Calculated properties

BaSr3Ir8Cu2Sb6 (Fmm2) | PBEsol | density of states within about 0.4 eV of the Fermi energy 0.521 states/eV per atom | energy relative to the composition-weighted average of Sr2Ir4CuSb3 and Ba2Ir4CuSb3 in their P-4m2 forms 0.541 meV/atom
rhombohedral Sc2PAs (R-3m, #166), antimony substitutional on phosphorus, 1 in 13 | PBEsol | density of states within about 0.4 eV of the Fermi energy 0.167 states/eV per atom
trigonal Li2CuAs (P-3m1, #164), cadmium substitutional on lithium, 1 in 36 | r2SCAN+SOC | density of states within about 0.4 eV of the Fermi energy 0.068 states/eV per atom
KHgSe (C2/m) | PBEsol | E_f -0.69 eV/atom
orthorhombic Pb4S3Te (Amm2, #38), neutral lead-on-tellurium antisite, 32-atom cell | PBEsol (remark: doubtful: the moment doesn't fit the electron count, so bands are partly filled on this k-mesh) | net spin magnetization integrated over the cell 0.721 μ_B | maximum local spin moment 0.162 μ_B
ZnB2C8N8 (P-3m1), sheet, 1 layer | r2SCAN+D3(BJ) | theoretical min. direct gap 5.671 eV
orthorhombic Cd2TeSe (Pmc21, #26) | r²SCAN | hole effective mass (harmonic mean over directions) 0.252 m_e
cubic Cs2NpBr6(111) surface (Fm-3m, #225), 12.7 Å film | HISS | maximum local spin moment 2.933 μ_B
trigonal MoCrC2 (P-3m1, #164), neutral carbon monovacancy (site 1 of 2), 32-atom cell | HISS | density of states within about 0.4 eV of the Fermi energy 0.338 states/eV per atom
trigonal Zr6CoAs2 (P31m, #157) | r²SCAN | lattice parameter a 7.509 Å | c-axis lattice parameter 3.568 Å
Hf2PtSi2 (P4/mbm) | PBEsol | density of states within about 0.4 eV of the Fermi energy 0.383 states/eV per atom
orthorhombic MgNi5P2(010) surface (Immm, #71), 9.6 Å film | BEEF-vdW | work function φ 4.33 eV